{"compound": "OH-terminated α-cristobalite SiO₂(101) with 4.9 single Si-OH groups per nm²", "system": "band of the O-H stretch of weakly hydrogen-bonded OH bonded to Si (3 modes per cell) at the reacting site after the step O-SiMe3* + WF6 → O-WF5* + SiMe3F (earlier: SiMe3(NMe2) binds at O-H and loses NMe2 as HNMe2), 1.6 nm² cell", "method": "r2SCAN+rVV10", "remark": "the product may have lower forms", "mean length of the bonds involved in the stretch [Å]": 0.965, "Cartesian harmonic force constant k coupling the two atoms along their bond [eV/Å²]": 48.4, "hydrogen bond length H···F or H···O [Å]": 2.45}